Computed values

formula; symmetry; system; functional; result
BaSr₂MgO; P4/mmm, #123; -; HSE06; enthalpy of formation -1.04 eV per atom
Hf₃CO₂; Immm, #71; +1% biaxial strain in the (001) plane; CHGNet 0.3.0 (machine-learned potential); "strain energy 1.857 meV/atom; mean in-plane stress σ_∥ (positive = tensile) 2.115 GPa"